Calculated properties

Sr3Ga2SnGe (Imm2) | LDA (remark: doubtful: it includes the strain energy of another functional's geometry) | heat of formation: -0.63 eV per atom